First-principles data

CdMgO₆Zn₄ in P3, (0001)-plane biaxial strain: +3%, cell clamped out of plane | r²SCAN (remark: doubtful: two programs disagree under PBEsol) | ΔE vs. the undeformed cell: 20.56 meV per atom